First-principles data

With r2SCAN+rVV10, averaged at 300 K, we obtain for GaTeCl [Pnnm, #58] a mean hole effective mass m<sub>h</sub>* of 0.47 m_0.